vdW-DF-cx gives Zn₂GeSiN₄ in P2₁ (+3% (001) biaxial strain) a computed band gap of 2.41 eV.